## gaseous Ga(SiCl3)Cl2, name: dichloro(trichlorosilyl)gallium
ωB97M-V//ωB97X-D3(BJ) results
r.m.s. radius of the orbital that loses an electron on vertical ionisation: 2.5 Å

## gaseous GaMe(NEt2), name: (diethylamido)(methyl)gallium
ωB97M-V//ωB97X-D3(BJ) results
r.m.s. radius of the orbital that loses an electron on vertical ionisation: 1.9 Å